DFT results

At the r2SCAN+rVV10 level, Bi2Se2Te (No. 12) (remark: doubtful: it includes the strain energy of another functional's geometry) shows an E_mix (ref. Bi2Te3 and Bi2Se3, both R-3m) of -6.600 meV/atom.